First-principles data

CrNi2PtN (P4/mmm, #123)
functional: DFT-HSE06
remark: doubtful: the cell and its end members may not have kept one structure
energy of mixing from Ni3PtN and Cr3PtN in the Pm-3m structure: -398.0 meV/atom